Computed values

Formula	Space group	Method	Result
Mn2Cs3Br7	I4/mmm	r2SCAN+U+rVV10	first-neighbor distance r(Mn–Br) 2.65 Å; first-neighbor distance r(Cs–Br) 3.59 Å
Rh4ZrMg3	R-3m	DFT (r2SCAN)	first-neighbor distance r(Mg–Rh) 2.66 Å; first-neighbor distance r(Zr–Rh) 2.68 Å
InAuMg4	Pmmm	DFT (r2SCAN)	first-neighbor distance r(Mg–Au) 2.78 Å; first-neighbor distance r(Mg–In) 3.00 Å
C10H11N3O2	P-1	r2SCAN+rVV10	first-neighbor distance r(H–N) 1.01 Å; first-neighbor distance r(C–H) 1.08 Å; first-neighbor distance r(C–N) 1.16 Å; first-neighbor distance r(O–N) 1.23 Å; smallest carbon–carbon separation d_min 1.37 Å
EuCeLiSe3	Cmcm	r2SCAN+rVV10	first-neighbor distance r(Li–Se) 2.50 Å; first-neighbor distance r(Ce–Se) 2.96 Å; first-neighbor distance r(Eu–Se) 3.07 Å
LaY3	Cmmm	DFT (r2SCAN)	first-neighbor distance r(La–Y) 3.64 Å; smallest yttrium–yttrium separation d_min 3.64 Å
SrAg3Bi2	C2/m	r2SCAN+rVV10	smallest silver–silver separation d_min 2.78 Å; first-neighbor distance r(Ag–Bi) 2.84 Å; first-neighbor distance r(Sr–Bi) 3.42 Å
Ba3Ag9Zn2	Immm	DFT (r2SCAN)	first-neighbor distance r(Ag–Zn) 2.69 Å; smallest silver–silver separation d_min 2.77 Å; first-neighbor distance r(Ba–Ag) 3.36 Å
VTlRb2Cl6	P21/m	r2SCAN+U+rVV10	first-neighbor distance r(V–Cl) 2.38 Å; first-neighbor distance r(Tl–Cl) 2.98 Å; first-neighbor distance r(Rb–Cl) 3.27 Å
Fe7Cr5Y	Imm2	DFT (r2SCAN)	smallest chromium–chromium separation d_min 2.35 Å; smallest iron–iron separation d_min 2.39 Å; first-neighbor distance r(Cr–Fe) 2.48 Å; first-neighbor distance r(Y–Fe) 3.02 Å
Co3VSe2S2	Cmm2	DFT (r2SCAN)	first-neighbor distance r(Co–S) 2.23 Å; first-neighbor distance r(V–S) 2.24 Å; first-neighbor distance r(V–Se) 2.35 Å
FeV3O8	C2	r2SCAN+U	first-neighbor distance r(V–O) 1.70 Å; first-neighbor distance r(Fe–O) 1.86 Å